Task: estimate the vdW-DF-C09 result for the (010) surface of ZrMoSi [Pnma] (5.2 Å film).
Answer: WF 3.60 eV

Task: estimate the PBEsol result for the (100) surface of Ba2TaAs3 [Cmcm] (6.4 Å film).
Answer: WF 2.36 eV

Task: estimate the r2SCAN result for ordered Mg$_{0.4}$Cd$_{0.6}$Te [R3m].
Answer: unit-cell edge length a 4.614 Å, lattice parameter c 56.36 Å, D$_{calc}$ 4.910 g/cc, avg. NN distance r$_{NN}$ 2.814 Å and shortest interatomic contact 2.797 Å

Task: estimate the PBEsol result for Nb$_7$Ru [I4/mmm].
Answer: second-order elastic constant C$_{33}$ 323.8 GPa, second-order elastic constant C$_{44}$ 56.77 GPa, ν (Hill average) 0.345, polycrystalline P-wave velocity 5.657 km/s, isotropic aggregate V$_S$ 2.750 km/s and elastic Debye temperature θ$_D$ 358.6 K

Task: estimate the r2SCAN result for the (001) surface plane of Ni$_2$Cu$_{13}$ [P$\bar{1}$] (film thickness 13.9 Å).
Answer: density of states N(E) averaged over approximately E$_F$ ± 0.2 eV 0.409 states/eV per atom

Task: estimate the r2SCAN result for Al on the Ge site (8-fold site) in Pd$_{25}$Ge$_9$ [P$\bar{3}$] (1-in-9 replacement).
Answer: ΔE$_{sub}$ -0.69 eV

Q: What does r2SCAN give for Y$_5$SbSe$_4$ [C2/m]?
A: The unit-cell edge length a is 7.188 Å, the unit-cell parameter b is 20.63 Å and the lattice parameter c is 4.145 Å.

Task: estimate the r2SCAN+D3(BJ)-ATM+SOC result for the (100) surface plane of HfNbPd [P4/nmm] (film thickness 8.5 Å).
Answer: surface energy γ 2.51 J m-2

Task: estimate the HSE06 result for the (100) surface plane of ZrMnGe$_2$ [P4/nmm] (film thickness 11.2 Å).
Answer: net magnetic moment μ 0.89 μ_B/atom

Task: estimate the HSE06 result for a neutral Ag vacancy (site 1 of 2) in Ba$_5$Ag$_2$Sn [Fmmm] (32 atoms/cell).
Answer: density of states N(E) averaged over approximately E$_F$ ± 0.4 eV 0.796 states/eV per atom

Q: What does r2SCAN give for Al$_6$As$_5$Sb [C222]?
A: The calculated largest E$_g$ near the Fermi energy is 1.565 eV and the calculated energy separation between the highest filled and lowest empty states is 1.565 eV.

Q: What does MACE-MPA-0 (machine-learned potential) give for a neutral As vacancy (site 2 of 7) in In3Al5PAs7 [Pm] (32-atom cell, from the pure elements)?
A: The formation energy E$_f$ is 2.67 eV.